At the r2SCAN level, Ga3AlN3P in Ima2 shows a mean atomic volume of 13.2 Å³/atom.

At the PET-OMAD-S (machine-learned potential) level, InCaBr$_3$ in R3m shows a Hill-averaged shear modulus G$_H$ of 7.58 GPa, a Young's modulus (Voigt–Reuss–Hill average) of 19.84 GPa, an elastic stiffness c11 of 27.92 GPa, an elastic stiffness c12 of 11.62 GPa, an elastic stiffness c13 of 13.36 GPa and an elastic stiffness c33 of 23.14 GPa.

At the SCAN+rVV10 level, AlB$_4$N$_3$As$_2$ in R3m shows a formation energy per atom of -0.32 eV/atom.

According to mBEEF, TiZrTe$_4$ in P2/m ((100) plane strained biaxially by +1.2%) has a computed band gap of 0.00 eV.

According to mTASK, InSb$_3$Al$_4$N$_8$ in R3m has a computed band gap of 0.00 eV.

At the HSE06 level, Cd$_2$Mg$_4$STe$_5$ in P3m1 shows a computed band gap of 0.36 eV.

At the r2SCAN level, Ca4SbBr5 in C2/m (+3% uniaxial strain along [010], other dimensions held) shows an effective mass of electrons of 0.52 mₑ.

According to SCAN, Sc2GaAlN4 in I-4 (+3% uniaxial strain along [110]) has a computed lowest direct bandgap of 3.328 eV.

At the LC-ωPBE level, Fe-langasite Ba$_3$Fe$_3$Si$_2$TaO$_{14}$ (120° magnetic order) shows a computed lowest direct bandgap of 9.712 eV, a max. atomic spin moment m$_s$ of 4.154 Bohr magnetons and an energy referenced to the calculation started from parallel spins of -21.39 meV per Fe atom.

According to r2SCAN, Sn$_2$Rh$_3$Ca in P6/mmm has a mean atomic volume of 19.7 Å³/atom.

At the PBEsol level, CdMgS$_2$ in P3m1 shows a mean atomic volume of 23.7 Å³/atom.

At the PBEsol level, Cu$_4$Co$_3$Ti$_3$ in P3m1 shows a magnetization M of 0.46 μ_B/atom.

At the PBEsol level, gallium niobate in C2/m (+0.75% uniaxial deformation along [100]) (remark: doubtful) shows a harmonic average of the effective mass of holes over crystal directions of 2.442 mₑ.

At the HSE06 level, TlPtPO6 in P312 (on the lattice of TlPtAsO6) shows a computed band gap of 1.33 eV.

At the r2SCAN level, CrZr$_2$HfC$_4$ in P1 (ordered Cm structure) shows an electronic DOS in a window of about ±0.4 eV centered on the Fermi energy of 0.278 states/eV per atom, a spin polarization near E$_F$ of 55.73 %, a max. atomic spin moment m$_s$ of 2.186 Bohr magnetons and an energy relative to the C2/m ordering of 9.320 meV per atom.

According to r²SCAN+D4, Sb$_4$Te$_3$ in R$\bar{3}$m has a formation energy per atom of -0.08 eV/atom.